r²SCAN+rVV10 predicts that the reaction FC6H4NH2 → C6H5FN* + H* (by N-H scission, opening one of the surface's Si-O bonds) on methylated a-SiO2 (SiOCH model) with 2.8 Si-CH3 and 1.4 OH per nm² (1.45 nm² cell) (remark: one patch of a glass that a learned potential made; the slab may have a lower form) has an atoms-in-molecules (AIM) charge of the reacting Si atom at the transition state of 3.32 e, an atoms-in-molecules (AIM) charge of the reacting O atom at the transition state of -1.56 e, an atoms-in-molecules (AIM) charge of the reacting N atom at the transition state of -1.49 e and an atoms-in-molecules (AIM) charge of the reacting H atom at the transition state of 0.61 e.